Ga<sub>2</sub>BAlN<sub>3</sub>P (Pm, no. 6)
functional: DFT (r2SCAN)
mean bond length between the P site and its 2 nearest neighbours: 1.998 Å